{"compound": "SiH3Cl adsorbed on Ru(0001), with a full layer of H in fcc hollows", "system": "coverage 0.99 per nm², intact", "method": "r2SCAN+rVV10", "net Bader charge of the adsorbate [e]": -0.01, "adsorbate-induced work-function shift, Δφ [eV]": -0.12}
{"compound": "octafluorocyclobutane adsorbed on α-cristobalite SiO2(101) with 4.9 Si-CH3 per nm²", "system": "coverage 0.61 per nm², intact", "method": "r2SCAN+rVV10", "net Bader charge of the adsorbate [e]": -0.03, "adsorption-induced vacuum level shift [eV]": 0.04}
{"compound": "MoH_ads on molybdenum (110)", "method": "rev-vdW-DF2", "net Bader charge of the adsorbate [e]": -0.35, "Δφ on adsorption at 1.12 nm² per adsorbate [eV]": -0.38, "ω_max of the adsorbate (harmonic) [1/cm]": 1178}
{"compound": "RhCp(CO)2 adsorbed on Rh(111) precovered with 5.1 H per nm²", "system": "1.57 nm² cell", "method": "rev-vdW-DF2", "net Bader charge of the adsorbate [e]": -0.05, "ΔWF on adsorption [eV]": -0.65, "ω_max of the adsorbate (harmonic) [1/cm]": 3163}
{"compound": "CCHCHCC_ads on iridium (211)", "method": "rev-vdW-DF2", "net Bader charge of the adsorbate [e]": -0.82, "Δφ on adsorption at 1.09 nm² per adsorbate [eV]": -0.60, "ω_max of the adsorbate (harmonic) [1/cm]": 3108}